DFT results

r2SCAN+rVV10 gives tetragonal Ba10As4O3 [I4/mmm, No. 139] a barium 5p occupation number per atom of 5.9, a band center ε_5p − EF of occupied Ba states of -14.69 eV, an arsenic 4s occupation number per atom of 1.8, a band center ε_4s − EF of occupied As states of -10.46 eV, an arsenic 4p occupation number per atom of 4.8 and a band center ε_4p − EF of occupied As states of -2.50 eV.

r2SCAN meta-GGA gives cubic YbTl3 [Pm-3m, No. 221] a thallium 6p occupation number per atom of 1.7 and a band center ε_6p − EF of occupied Tl states of -2.72 eV.

r2SCAN meta-GGA gives tetragonal VPd6Sb [P4/mmm, No. 123] a vanadium 3d occupation number per atom of 3.6, a band center ε_3d − EF of occupied V states of -1.90 eV, a palladium 4d occupation number per atom of 9.3, a band center ε_4d − EF of occupied Pd states of -3.08 eV, an antimony 5s occupation number per atom of 1.6 and a band center ε_5s − EF of occupied Sb states of -9.98 eV.

r2SCAN+rVV10 gives triclinic Sc(NH3)2Br3 [P-1, No. 2] a scandium 3d occupation number per atom of 1.3, an occupied Sc 3d band centre relative to the VBM of -1.90 eV, a nitrogen 2p occupation number per atom of 4.3, an occupied N 2p band centre relative to the VBM of -5.11 eV, a hydrogen 1s occupation number per atom of 0.4 and an occupied H 1s band centre relative to the VBM of -6.40 eV.

r2SCAN+U gives triclinic Fe2V3P6O24Te [P1, No. 1] an oxygen 2p occupation number per atom of 5.0, an occupied O 2p band centre relative to the VBM of -4.56 eV, a tellurium 5s occupation number per atom of 1.7, an occupied Te 5s band centre relative to the VBM of -9.73 eV, a tellurium 5p occupation number per atom of 1.7 and an occupied Te 5p band centre relative to the VBM of -7.28 eV.

r2SCAN+rVV10 predicts that C16H28Mg3N2O24 [P-1] has a nitrogen 2p occupation number per atom of 3.6, an occupied N 2p band centre relative to the VBM of -3.61 eV, a hydrogen 1s occupation number per atom of 0.4, an occupied H 1s band centre relative to the VBM of -6.41 eV, a carbon 2p occupation number per atom of 2.4 and an occupied C 2p band centre relative to the VBM of -4.91 eV.

r2SCAN+rVV10 gives NaIn2PaSe4 [P2/m] an indium 5s occupation number per atom of 1.8, an occupied In 5s band centre relative to the VBM of -3.43 eV, an indium 5p occupation number per atom of 1.0, a protactinium 6d occupation number per atom of 2.8, a protactinium 5f occupation number per atom of 1.6 and an occupied Pa 5f band centre relative to the VBM of -1.82 eV.

r2SCAN meta-GGA gives tetragonal TiTa3Fe4 [P4/mmm, No. 123] a titanium 3d occupation number per atom of 2.9, a band center ε_3d − EF of occupied Ti states of -2.05 eV, a tantalum 5d occupation number per atom of 4.0, a band center ε_5d − EF of occupied Ta states of -2.85 eV, an iron 3d occupation number per atom of 6.9 and a band center ε_3d − EF of occupied Fe states of -2.10 eV.

r2SCAN meta-GGA gives Pd6SiSb2 [P-62m] a palladium 4d occupation number per atom of 9.3, a band center ε_4d − EF of occupied Pd states of -3.69 eV, a silicon 3p occupation number per atom of 2.7, a band center ε_3p − EF of occupied Si states of -5.12 eV, an antimony 5s occupation number per atom of 1.6 and a band center ε_5s − EF of occupied Sb states of -10.25 eV.

r2SCAN meta-GGA gives hexagonal Y2Ru [P-62m, No. 189] an yttrium 4d occupation number per atom of 2.0, a band center ε_4d − EF of occupied Y states of -1.92 eV, a ruthenium 4d occupation number per atom of 7.6 and a band center ε_4d − EF of occupied Ru states of -1.81 eV.

r2SCAN meta-GGA predicts that orthorhombic Zr2Cr4Si5 [Ibam, No. 72] has a zirconium 4d occupation number per atom of 3.3, a band center ε_4d − EF of occupied Zr states of -2.86 eV, a chromium 3d occupation number per atom of 5.3, a band center ε_3d − EF of occupied Cr states of -2.24 eV, a silicon 3p occupation number per atom of 2.9 and a band center ε_3p − EF of occupied Si states of -4.00 eV.

r2SCAN meta-GGA gives cubic Ca2Rh [Fm-3m, No. 225] a rhodium 4d occupation number per atom of 9.2 and a band center ε_4d − EF of occupied Rh states of -1.53 eV.

r2SCAN meta-GGA predicts that Fe3Ni3Al2 [Pmmm] has an iron 3d occupation number per atom of 6.7, a band center ε_3d − EF of occupied Fe states of -3.00 eV, a nickel 3d occupation number per atom of 8.9, a band center ε_3d − EF of occupied Ni states of -2.57 eV, an aluminum 3p occupation number per atom of 2.6 and a band center ε_3p − EF of occupied Al states of -4.28 eV.

r2SCAN meta-GGA predicts that trigonal RhGeSbO6 [P-31c, No. 163] has a rhodium 4d occupation number per atom of 7.3, an occupied Rh 4d band centre relative to the VBM of -2.24 eV, a germanium 4s occupation number per atom of 0.6, an occupied Ge 4s band centre relative to the VBM of -9.05 eV, a germanium 4p occupation number per atom of 0.9 and an occupied Ge 4p band centre relative to the VBM of -6.03 eV.

r2SCAN meta-GGA predicts that trigonal Ca2MgAu6 [P-3m1, No. 164] has a gold 5d occupation number per atom of 9.8 and a band center ε_5d − EF of occupied Au states of -4.60 eV.

r2SCAN meta-GGA gives monoclinic BaCrO4 [P2_1/c, No. 14] a barium 5p occupation number per atom of 5.9, an occupied Ba 5p band centre relative to the VBM of -9.70 eV, a chromium 3d occupation number per atom of 3.9, an occupied Cr 3d band centre relative to the VBM of -3.37 eV, an oxygen 2p occupation number per atom of 4.8 and an occupied O 2p band centre relative to the VBM of -1.81 eV.

r2SCAN meta-GGA gives tetragonal BaAgInSn2 [I-4m2, No. 119] a barium 5p occupation number per atom of 6.0, a band center ε_5p − EF of occupied Ba states of -14.37 eV, a silver 4d occupation number per atom of 9.8, a band center ε_4d − EF of occupied Ag states of -4.97 eV, an indium 5s occupation number per atom of 1.2 and a band center ε_5s − EF of occupied In states of -6.01 eV.

r2SCAN meta-GGA gives tetragonal La2AuSn8 [P4/mmm, No. 123] a lanthanum 5d occupation number per atom of 2.3, a band center ε_5d − EF of occupied La states of -2.90 eV, a lanthanum 4f occupation number per atom of 0.2, a band center ε_4f − EF of occupied La states of -1.30 eV, a gold 5d occupation number per atom of 9.6 and a band center ε_5d − EF of occupied Au states of -5.35 eV.

r2SCAN+U predicts that triclinic NiCo3F8 [P1, No. 1] has a nickel 3d occupation number per atom of 8.1, an occupied Ni 3d band centre relative to the VBM of -2.86 eV, a cobalt 3d occupation number per atom of 7.1, an occupied Co 3d band centre relative to the VBM of -2.31 eV, a fluorine 2p occupation number per atom of 5.7 and an occupied F 2p band centre relative to the VBM of -4.14 eV.

r2SCAN meta-GGA gives orthorhombic BaMg5Ga3 [Cmcm, No. 63] a barium 5p occupation number per atom of 6.0, a band center ε_5p − EF of occupied Ba states of -13.91 eV, a gallium 4s occupation number per atom of 1.7, a band center ε_4s − EF of occupied Ga states of -6.09 eV, a gallium 4p occupation number per atom of 3.5 and a band center ε_4p − EF of occupied Ga states of -1.81 eV.

r2SCAN+rVV10 predicts that triclinic C14H14OSe [P-1, No. 2] has a carbon 2p occupation number per atom of 2.8, an occupied C 2p band centre relative to the VBM of -4.75 eV, a hydrogen 1s occupation number per atom of 0.6, an occupied H 1s band centre relative to the VBM of -5.53 eV, an oxygen 2p occupation number per atom of 4.6 and an occupied O 2p band centre relative to the VBM of -5.14 eV.

r2SCAN meta-GGA gives monoclinic Rh4GeAs3 [Pm, No. 6] a rhodium 4d occupation number per atom of 8.2, a band center ε_4d − EF of occupied Rh states of -3.25 eV, a germanium 4s occupation number per atom of 1.4, a band center ε_4s − EF of occupied Ge states of -9.47 eV, a germanium 4p occupation number per atom of 2.6 and a band center ε_4p − EF of occupied Ge states of -4.19 eV.

r2SCAN meta-GGA gives monoclinic Ca2Pd3Al9 [C2/c, No. 15] a palladium 4d occupation number per atom of 9.3, a band center ε_4d − EF of occupied Pd states of -4.37 eV, an aluminum 3p occupation number per atom of 2.3 and a band center ε_3p − EF of occupied Al states of -3.46 eV.

r2SCAN+U gives cubic Ba2FeCmO6 [Fm-3m, No. 225] a number of electrons in occupied 5f states per curium atom of 6.9, a Cm 5f band centre vs. EF (occupied states) of -2.17 eV, an oxygen 2p occupation number per atom of 5.0 and a band center ε_2p − EF of occupied O states of -2.69 eV.